{"formula": "Ba3FeSb2O6(10-10)", "sg": "No. 164", "case": "slab thickness = 5.0 Å", "xc": "r²SCAN", "remark": "not the ground state", "work function φ [eV]": 3.6}
{"formula": "Sr2Pd2Ga(100)", "sg": "No. 43", "case": "slab thickness = 7.6 Å", "xc": "r²SCAN", "work function φ [eV]": 3.0}
{"formula": "NbNiB2(001)", "sg": "No. 62", "case": "slab thickness = 12.2 Å", "xc": "GGA-PBEsol", "work function φ [eV]": 4.8}
{"formula": "La2Cu3Al(10-10)", "sg": "No. 194", "case": "slab thickness = 4.8 Å", "xc": "GGA-PBEsol", "work function φ [eV]": 2.5}
{"formula": "TiNbAu(001)", "sg": "No. 129", "case": "slab thickness = 9.2 Å", "xc": "rMS-RPBEl", "work function φ [eV]": 4.4}
{"formula": "Sr2RhCuO6", "case": "(100)-oriented film, about 10 Å thick, with carbon in place of the outermost oxygen", "xc": "r²SCAN", "remark": "doubtful", "work function φ [eV]": 4.9}
{"formula": "Sr4RhAg2", "sg": "C2/m", "case": "(110) surface, 4.4 Å film", "xc": "HSE", "remark": "doubtful", "work function φ [eV]": 2.3}
{"formula": "TiMo3(100)", "sg": "No. 65", "case": "slab thickness = 9.4 Å", "xc": "LDA", "work function φ [eV]": 4.1}
{"formula": "Be2Hf(11-20)", "sg": "No. 191", "case": "slab thickness = 7.5 Å", "xc": "TM", "work function φ [eV]": 4.4}
{"formula": "VCrMnSi(110)", "sg": "No. 216", "case": "slab thickness = 6.0 Å", "xc": "GGA-PBEsol", "remark": "doubtful", "work function φ [eV]": 4.7}
{"formula": "Ta11Ru(001)", "sg": "No. 71", "case": "slab thickness = 20.6 Å", "xc": "HISS", "work function φ [eV]": 5.1}
{"formula": "Y3CuAl3Si2(10-10)", "sg": "No. 189", "case": "slab thickness = 11.9 Å", "xc": "r2SCAN+SOC", "work function φ [eV]": 2.9}
{"formula": "Mg3Ir2Ag", "case": "(110) film, about 11 Å thick (on the ordered crystal's own axes), with Pd for the outermost Ag", "xc": "HISS", "work function φ [eV]": 4.3}
{"formula": "Sc4Ga2O", "case": "(100)-oriented film, ~8 Å thick, indexed on the ordered crystal's axes, outermost Sc replaced by Al", "xc": "HSE", "work function φ [eV]": 3.7}
{"formula": "Co2Sb3", "sg": "R-3c", "case": "(10-11) surface, 5.2 Å film", "xc": "r2SCAN+rVV10", "work function φ [eV]": 4.6}
{"formula": "Pt2Au(110)", "sg": "No. 139", "case": "slab thickness = 4.0 Å", "xc": "GGA-PBEsol", "work function φ [eV]": 5.7}
{"formula": "YPd6Zn5(010)", "sg": "No. 65", "case": "slab thickness = 18.5 Å", "xc": "SOGGA", "work function φ [eV]": 4.4}
{"formula": "Ti2TaFe(110)", "sg": "No. 123", "case": "slab thickness = 10.5 Å", "xc": "GGA-PBEsol", "work function φ [eV]": 4.4}
{"formula": "NaPdTl2F6(100)", "sg": "No. 139", "case": "slab thickness = 8.9 Å", "xc": "r²SCAN", "work function φ [eV]": 5.5}
{"formula": "La5P4S", "sg": "I4/mmm", "case": "(100) surface, 8.4 Å film", "xc": "HSE", "work function φ [eV]": 2.6}
{"formula": "La3AuAl3Si2", "sg": "P-62m", "case": "(10-10) surface, 12.5 Å film", "xc": "r²SCAN", "work function φ [eV]": 2.4}
{"formula": "Sc3Sn(111)", "sg": "No. 221", "case": "slab thickness = 10.3 Å", "xc": "rev-vdW-DF2", "work function φ [eV]": 3.9}
{"formula": "BaAu2Sn2", "sg": "P4/nmm", "case": "(100) surface, 4.8 Å film", "xc": "GGA-PBEsol", "work function φ [eV]": 3.4}
{"formula": "Ca2YGa6", "case": "(10-10) film, about 13 Å thick ({11-20} on the underlying hexagonal axes), with Sc for the outermost Ca", "xc": "r²SCAN", "work function φ [eV]": 4.6}